Computed values

NiHfS₂ [P6₃mc] by r2SCAN => net moment 0.0 μB per atom
Co [P-3m1] by r2SCAN => net moment 1.8 μB per atom [experiment: Co (P63/mmc): saturation moment per atom = 1.7 μB (0 K)]